Formula & Symmetry & Case & expt. & Method & Remark & Result \\
\hline
Pd$_{5}$Au$_{2}$O$_{8}$ & Cc & no spin & - & r2SCAN & - & ΔE$_{f}$ -0.42 eV/atom \\
ordered In$_{0.25}$Al$_{0.75}$As & Pmn2$_{1}$ & - & - & r²SCAN+rVV10 & - & bulk modulus B 73 GPa \\
Hf$_{2}$Ta$_{2}$O$_{9}$ & C2/c & - & - & HSE06 & - & theoretical smallest direct gap 5.01 eV; bandgap calculated with spin–orbit coupling (SOC) 4.88 eV \\
V$_{5}$SbO$_{15}$ & P4/n & - & - & r²SCAN+rVV10 & - & mass density 4.14 g/cm³; E$_{hull}$ (compound itself excluded from the hull) 54 meV/atom; atomization energy per atom 5.63 eV/atom \\
WRe3C2 & P-6m2 & - & - & G0W0@r²SCAN & - & inelastic lifetime τ of 2 eV electrons in the G0W0 approximation 12.3 fs; electron λ$_{inel}$ (2 eV, G₀W₀) 7.9 nm; electron λ$_{inel}$ (5 eV, G₀W₀) 1.0 nm; τ$_{h}$ at 2 eV (G₀W₀) 11.5 fs; hole λ$_{inel}$ (2 eV, G₀W₀) 3.4 nm \\
CsScP$_{2}$Se$_{6}$ & P312 & - & - & an independent-particle absorption spectrum (r²SCAN+rVV10, shifted to HSE06's gap) & - & IPA birefringence Δn(0) in the static limit 0.306; variation of the optical absorption onset with polarisation 0.00 eV; n(0) (IPA) 2.31; IPA optical dielectric constant 5.33; theoretical absorption onset relative to the band gap 0.11 eV \\
Zr$_{4}$Zn$_{2}$O & C2/m & - & - & r2SCAN & - & mass density 6.92 g/cm³; E$_{hull}$ (compound itself excluded from the hull) 26 meV/atom; atomization energy per atom 5.09 eV/atom; DOS(E$_{F}$) 0.87 per eV per atom \\
PtSiS & Pbca & - & - & r²SCAN+rVV10 & - & ΔE$_{f}$ -0.81 eV/atom \\
MgMo$_{2}$C$_{3}$ & P6$_{3}$/mmc & - & - & PBEsol & - & bulk modulus B 244 GPa \\
ordered In$_{0.5}$Ga$_{0.5}$HfNCl & P$\bar{3}$ & - & - & r2SCAN & - & theoretical band gap 0.00 eV \\
ReRuB & Cmmm & - & - & r2SCAN & - & mass density 13.40 g/cm³; E$_{hull}$ (compound itself excluded from the hull) 520 meV/atom; atomization energy per atom 6.43 eV/atom; DOS(E$_{F}$) 0.97 per eV per atom \\
HfZr3O8 & P-43m & - & - & HSE06 with spin-orbit coupling & - & theoretical band gap 5.75 eV \\
Cu(SCN)$_{2}$ & P$\bar{1}$ & - & density 2.356 g/cm³ & r²SCAN+rVV10 & - & mass density 2.56 g/cm³; E$_{hull}$ (compound itself excluded from the hull) 341 meV/atom; atomization energy per atom 4.80 eV/atom \\
KNaGa$_{2}$BiSb$_{7}$ & Pmn2$_{1}$ & - & - & r²SCAN+rVV10 & - & bulk modulus B 26 GPa \\
ZnCoS$_{2}$ & Pmc2$_{1}$ & - & - & r2SCAN & - & Λ$_{50}$ at room temperature (phonon BTE, r2SCAN) 345.8 nm; four-phonon contribution to the total scattering rate of heat-carrying phonons at room temperature (BTE, r2SCAN) 18.3 % \\
CuInGe$_{2}$N$_{4}$ & I$\bar{4}$ & - & - & r²SCAN+rVV10 & - & cell volume per atom 12.0 Å³/atom \\
chalcopyrite BeSiAs2 & I-42d & carriers: holes & - & PBEsol, with HSE06's band energies & - & hole mobility μ$_{h}$ along the most favorable axis, calculated with full matrix elements 650 cm² V⁻¹ s⁻¹; hole mobility perpendicular to the c axis in a tetragonal, trigonal or hexagonal crystal 650 cm² V⁻¹ s⁻¹; mobility of holes in the c direction for tetragonal, trigonal or hexagonal symmetry 630 cm² V⁻¹ s⁻¹; product of the hole mobility and the 3/2 power of the relative DOS effective mass 300 cm² V⁻¹ s⁻¹; momentum relaxation time τ$_{m}$ for holes 150 fs; abs(S) at n$_{h}$ = 10¹⁸ cm⁻³ (same model) 380 uV/K \\
NbGe2 & Fddd & (100) surface & - & r2SCAN & - & surface energy σ 1.41 J/m² \\
ordered Mg$_{0.25}$Hg$_{0.75}$Se & P$\bar{4}$3m & - & - & r²SCAN+rVV10 & - & bulk modulus B 52 GPa \\
Mg2VO3 & Immm & temperature: 300, grain: 20 & - & Boltzmann equation in the hybrid HSE06 & - & mean ratio of phonon linewidth to phonon frequency at room temperature from the Boltzmann equation with HSE06 force constants 0.70 %; relative coherence contribution to the lattice thermal conductivity at room temperature (BTE, HSE06) 0.88 % \\
LiBC & R3m & - & - & vdW-DF3-opt2 & - & mass density 2.03 g/cm³ \\
ScSiTe$_{3}$ & R$\bar{3}$ & temperature: 300, mass of: Sc, mass: 175.0 & - & Boltzmann equation in r²SCAN+rVV10, with Sc's mass set to 175 & relaxed again to a c axis 8% shorter than its try's & share of κ$_{lat}$ due to interband phonon tunnelling at room temperature (r2SCAN, Boltzmann equation, mass substitution on one element) 1.91 %; Γ$_{4ph}$/Γ$_{total}$ of heat-carrying phonons at room temperature (r2SCAN, BTE, mass of one element changed) 6.9 %; phonon mean free path at 50% cumulative lattice thermal conductivity at room temperature (BTE, r2SCAN, one element's mass changed) 54.9 nm; a-axis lattice thermal conductivity κ$_{lat}$ at room temperature with mass substitution on one element (r2SCAN, phonon BTE) 5.44 W/m-K; phonon thermal conductivity along the b axis at room temperature from r²SCAN Boltzmann transport calculations with the mass of one atomic species modified 5.44 W/m-K; c-axis lattice thermal conductivity at room temperature from the Boltzmann transport equation in r2SCAN with the atomic mass of one element altered 0.98 W/m-K \\
SiO$_{2}$ & Ia$\bar{3}$d & - & SiO2 (α-quartz): formation enthalpy -910.7 kJ/mol (298 K, assessed for consistency with phase equilibria) & r2SCAN & - & ΔE$_{f}$ -3.01 eV/atom \\
CaZnTaN$_{3}$ & Cc & - & - & r²SCAN, on the structure from HSE06, of the electrons alone, at long wavelengths & - & index of refraction computed with r²SCAN 2.363; birefringence calculated with r²SCAN 0.081 \\